DFT results

When a two-dimensional crystal of LaBrI2 (No. 63) (1-layer slab) is calculated with r²SCAN+D3(BJ), the cleavage energy is 0.21 J/m2.
We ran r²SCAN+D3(BJ) on a two-dimensional crystal of CuClI (No. 12) (2 ML) and found that its cleavage energy is 0.31 J/m2.
We ran r²SCAN+D3(BJ) on a two-dimensional crystal of ScClI2 (No. 12) (2 ML) and found that its cleavage energy is 0.17 J/m2.
We ran MACE-MPA-0+D3(BJ) (machine-learned potential) on a sheet of W3Mo2S5Se5 (Cm) (1 layer) and found that its cleavage energy is 0.51 J/m2.
When a sheet of InGeS3 (C2/m) (1 layer) is calculated with r²SCAN+D3(BJ)-ATM, the cleavage energy is 0.24 J/m2.
We ran r²SCAN+D3(BJ) on a two-dimensional crystal of ordered In0.5Ga0.5Se (No. 44) (2 ML) and found that its cleavage energy is 0.26 J/m2.
We ran SevenNet-l3i5+D3(BJ) (machine-learned potential) on a sheet of ZrP2O6F2 (P-3m1) (1 layer) and found that its cleavage energy is 0.30 J/m2.
When a two-dimensional crystal of AgP2BiSe6 (No. 148) (2 ML) is calculated with PET-OMAD-S+D3(BJ) (machine-learned potential), the cleavage energy is 0.61 J/m2.